According to DFT-HSE06, Al on Zr's site next to C on O's site in monoclinic ZrO2 [P21/c] (in its lowest form at each charge) (remark: the supercell may bias an open shell's anisotropy; not checked against measurements) has a transition level above the valence band top at a hydrostatic volume change of -1.5% (+3/+2) of 3.097 eV, a transition level above the valence band top at a hydrostatic volume change of +1.5% (+3/+2) of 3.190 eV, a transition level above the valence band top at -2% biaxial strain in the (001) plane (+3/+2) of 3.183 eV, a transition level above the valence band top at +2% biaxial strain in the (001) plane (+3/+2) of 3.129 eV, a transition level above the valence band top at -1% strain under uniaxial stress along [100] (+3/+2) of 3.178 eV and a transition level above the valence band top at +1% strain under uniaxial stress along [100] (+3/+2) of 3.092 eV.
At the DFT-HSE06 level, Se on Si's site next to Sn on Si's site in diamond cubic Si [Fd-3m] (in its lowest form at each charge) shows a transition level above the valence band top at a hydrostatic volume change of -1.5% (+1/0) of 0.917 eV, a transition level above the valence band top at a hydrostatic volume change of +1.5% (+1/0) of 0.945 eV, a transition level above the valence band top at -2% biaxial strain in the (001) plane in the most favourable orientation (+1/0) of 0.783 eV, a transition level above the valence band top at +2% biaxial strain in the (001) plane in the most favourable orientation (+1/0) of 0.752 eV, a transition level above the valence band top at -1% strain under uniaxial stress along [110] in the most favourable orientation (+1/0) of 0.843 eV and a transition level above the valence band top at +1% strain under uniaxial stress along [110] in the most favourable orientation (+1/0) of 0.884 eV.
At the DFT-HSE06 level, Au on In's site in zinc-blende InP [F-43m] (in its lowest form at each charge) (remark: the spin is unsure) shows a transition level above the valence band top at a hydrostatic volume change of -1.5% (0/-1) of 0.454 eV, a transition level above the valence band top at a hydrostatic volume change of +1.5% (0/-1) of 0.458 eV, a transition level above the valence band top at -2% biaxial strain in the (001) plane in the most favourable orientation (0/-1) of 0.432 eV, a transition level above the valence band top at +2% biaxial strain in the (001) plane in the most favourable orientation (0/-1) of 0.273 eV, a transition level above the valence band top at -1% strain under uniaxial stress along [110] in the most favourable orientation (0/-1) of 0.379 eV and a transition level above the valence band top at +1% strain under uniaxial stress along [110] in the most favourable orientation (0/-1) of 0.439 eV.
According to DFT-HSE06, substitutional Be complexed with substitutional Si in diamond (C) (most stable configuration of each charge state) (remark: the pair may not be bound) has a transition level above the valence band top at a hydrostatic volume change of -1.5% (-1/-2) of 4.521 eV, a transition level above the valence band top at a hydrostatic volume change of +1.5% (-1/-2) of 4.409 eV, a transition level above the valence band top at -2% biaxial strain in the (001) plane in the most favourable orientation (-1/-2) of 4.474 eV, a transition level above the valence band top at +2% biaxial strain in the (001) plane in the most favourable orientation (-1/-2) of 4.100 eV, a transition level above the valence band top at -1% strain under uniaxial stress along [110] in the most favourable orientation (-1/-2) of 4.511 eV and a transition level above the valence band top at +1% strain under uniaxial stress along [110] in the most favourable orientation (-1/-2) of 4.428 eV.
At the DFT-HSE06 level, a C atom occupying an O lattice site complexed with a Ga atom occupying a Si lattice site in alpha-quartz SiO2 [P3_221] (most stable configuration of each charge state) (remark: the supercell may bias an open shell's anisotropy; not checked against measurements) shows a transition level above the valence band top at a hydrostatic volume change of -1.5% (0/-1) of 4.093 eV, a transition level above the valence band top at a hydrostatic volume change of +1.5% (0/-1) of 3.911 eV, a transition level above the valence band top at -2% biaxial strain in the (001) plane (0/-1) of 4.413 eV, a transition level above the valence band top at +2% biaxial strain in the (001) plane (0/-1) of 3.490 eV, a transition level above the valence band top at -1% strain under uniaxial stress along [100] in the most favourable orientation (0/-1) of 4.167 eV and a transition level above the valence band top at +1% strain under uniaxial stress along [100] in the most favourable orientation (0/-1) of 3.936 eV.
According to DFT-HSE06, a C atom occupying an Al lattice site complexed with a La atom occupying an Al lattice site in sapphire (Al2O3) (most stable configuration of each charge state) (remark: the supercell may bias an open shell's anisotropy; not checked against measurements) has a transition level above the valence band top at a hydrostatic volume change of -1.5% (+2/+1) of 1.148 eV, a transition level above the valence band top at a hydrostatic volume change of +1.5% (+2/+1) of 1.117 eV, a transition level above the valence band top at -2% biaxial strain in the (001) plane (+2/+1) of 1.210 eV, a transition level above the valence band top at +2% biaxial strain in the (001) plane (+2/+1) of 0.858 eV, a transition level above the valence band top at -1% strain under uniaxial stress along [100] in the most favourable orientation (+2/+1) of 1.181 eV and a transition level above the valence band top at +1% strain under uniaxial stress along [100] in the most favourable orientation (+2/+1) of 1.081 eV.
At the DFT-HSE06 level, a P atom occupying a Si lattice site complexed with an Y atom occupying a Hf lattice site in zircon-type HfSiO4 (most stable configuration of each charge state) (remark: its two charges lie on unlike sites or axes; not checked against measurements) shows a transition level above the valence band top at a hydrostatic volume change of -1.5% (0/-2) of 6.077 eV, a transition level above the valence band top at a hydrostatic volume change of +1.5% (0/-2) of 5.914 eV, a transition level above the valence band top at -2% biaxial strain in the (001) plane (0/-2) of 6.012 eV, a transition level above the valence band top at +2% biaxial strain in the (001) plane (0/-2) of 5.971 eV, a transition level above the valence band top at -1% strain under uniaxial stress along [100] in the most favourable orientation (0/-2) of 5.998 eV and a transition level above the valence band top at +1% strain under uniaxial stress along [100] in the most favourable orientation (0/-2) of 5.994 eV.
At the DFT-HSE06 level, a Lu atom occupying a Hf lattice site complexed with a Nb atom occupying a Hf lattice site in monoclinic HfO2 [P2_1/c] (most stable configuration of each charge state) (remark: the supercell may bias an open shell's anisotropy; its two charges lie on unlike sites or axes; not checked against measurements) shows a transition level above the valence band top at a hydrostatic volume change of -1.5% (0/-1) of 4.072 eV, a transition level above the valence band top at a hydrostatic volume change of +1.5% (0/-1) of 3.978 eV, a transition level above the valence band top at -2% biaxial strain in the (001) plane (0/-1) of 4.198 eV, a transition level above the valence band top at +2% biaxial strain in the (001) plane (0/-1) of 3.884 eV, a transition level above the valence band top at -1% strain under uniaxial stress along [100] (0/-1) of 4.071 eV and a transition level above the valence band top at +1% strain under uniaxial stress along [100] (0/-1) of 3.959 eV.